Simulation summary

compound, space group, case, functional, energy at which optical absorption first reaches 10 per micrometre [eV], optical reflectance for 589 nm light [%], real refractive index (589 nm), Im(ñ) at 589 nm, real refractive index (193 nm), Im(ñ) at 193 nm
NaLiGeTeO6, R3, -, DFT-HSE06, 6.064, 6.791, 1.705, 0.000, 2.026, 0.256
Mg4ZnHgAs4 (magnesium zinc mercury arsenide), P3m1, "uniaxial [0001] strain of -4.5%, laterally clamped", DFT (LDA), 1.387, 43.97, 4.569, 1.265, 0.951, 2.515